Task: estimate the r²SCAN result for Hf5Te4 (I4/m).
Answer: K_0 83 GPa

Q: What does r²SCAN give for TaV₅C₄ (tantalum vanadium carbide) (C2/m, monoclinic)?
A: The V_zz at the Ta nucleus is -3.66 ×10²¹ V/m², the asymmetry parameter of the electric field gradient at Ta is 0.80, the Ta quadrupolar coupling constant C_Q (absolute value) is 280 MHz and the highest nuclear quadrupole resonance frequency of tantalum is 55.9 MHz.

Q: What does r²SCAN give for Ca₂Ir₃ZnGe₄ (calcium iridium zinc germanide) (P4̄m2, tetragonal)?
A: The average volume per atom is 18 Å³ per atom.

Task: estimate the r²SCAN result for the Mn-Fe-Zn compound MnFeZn₆ (P4/mmm, tetragonal).
Answer: Fe–Zn nearest-neighbor distance 2.63 Å, shortest Zn–Zn bond length 2.64 Å and Mn–Zn nearest-neighbor distance 2.68 Å

Q: What does r²SCAN give for K2VTe3O12 (R-3m)?
A: The Te–O nearest-neighbor distance is 1.88 Å, the V–O nearest-neighbor distance is 1.91 Å and the K–O nearest-neighbor distance is 2.99 Å.

Task: estimate the r²SCAN result for ScZr2Pd3 (P4/mmm).
Answer: resistivity–mean free path product along the worst axis 14.7 ×10⁻¹⁶ Ω m²

Q: What does r²SCAN give for the Tl-Pb compound Tl₃Pb₄ (I4/mmm, tetragonal)?
A: The DOS at E_F with SOC is 0.45 per eV per atom.

Task: estimate the r²SCAN result for Ru₂GaB₂ (ruthenium gallium boride) (I4/mmm, tetragonal).
Answer: width of the hyperbolic region 1.06 eV and mean imaginary part of the interband dielectric function from 800 to 2500 nm 6.2

Task: estimate the r2SCAN+rVV10 result for the La-Mg-Bi compound La₂MgBi (P4/mmm, tetragonal).
Answer: magnitude of m_s(La) with SOC 0.25 Bohr magnetons

Task: estimate the r2SCAN+U result for KMnCO₃F (P6̄c2, hexagonal).
Answer: m_e* 0.59 m_0

Q: What does r²SCAN give for DyAgGe (dysprosium silver germanide) (P6̄2m, hexagonal)?
A: The Ag–Ge nearest-neighbor distance is 2.71 Å and the Dy–Ge nearest-neighbor distance is 2.96 Å.

Task: estimate the r²SCAN result for Rb₂Pd₃PtO₆ (rubidium palladium platinum oxide) (R3̄m, rhombohedral).
Answer: hole eff. mass (ab plane) 1.4 m_0

Task: estimate the r²SCAN result for Na₄IrO₄ (sodium iridium oxide) (I4/m, tetragonal).
Answer: average net Bader charge per Na atom 0.86 e, average net Bader charge per Ir atom 1.29 e and average net Bader charge per O atom -1.19 e

Task: estimate the r²SCAN result for La2Co3 (Cmce).
Answer: density of states at the Fermi level 0.69 per eV per atom

Q: What does HSE06 give for C₈H₉NS (P2₁/c, monoclinic)?
A: The calculated smallest direct gap is 4.09 eV and the calculated band gap including spin-orbit coupling is 4.07 eV.

Task: estimate the r2SCAN+rVV10 result for AmScSb (americium scandium antimonide) (P4/nmm, tetragonal).
Answer: Im ε_inter at ħω = 3 eV 10 and Im ε_inter at ħω = 5 eV 7.9